First-principles data

rhombohedral ordered KTa0.5Nb0.5O3 in R3m, Zr-for-Nb substitution, 1 in 4 / r²SCAN+rVV10 (remark: doubtful: it includes the strain energy of another functional's geometry) / substitution energy: 0.5 eV
gallium monosulfide (GaS), As-for-S substitution in a sheet, under +1.2% of biaxial strain in its plane, 5.56% As / AM05 / ionization energy: 5.6 eV